Calculated properties

Calculations on a Zn atom (bonded to 4 O at 1.92 to 2.05 Å) (the lower in coupling of 2 such) in a-InGaZnO (In:Ga:Zn = 1:3:6) (defect-free, quenched sample 7) with r2SCAN (remark: such values missed their lab check; a learned potential made the glass; the sign means little, as η is near 1) yield a QCC C_Q for Zn-67 of 20.9 MHz and an EFG asymmetry parameter η of 0.94.
Calculations on a Zn atom (bonded to 4 O; 3.88 Å from the defect) at interstitial H (charge -1; as a hydroxyl; nearest metals Zn at 2.4 Å, Zn at 2.4 Å, Zn at 2.5 Å, Ga at 2.6 Å and Zn at 2.8 Å) in amorphous oxide of Ga and Zn in the atomic ratio 1:5 with r2SCAN (remark: such values missed their lab check; a learned potential made the glass; metals trap two of the electrons, and in HSE06 such forms are almost never as stable as charge +1) yield a QCC C_Q for Zn-67 of 18.4 MHz and an EFG asymmetry parameter η of 0.74.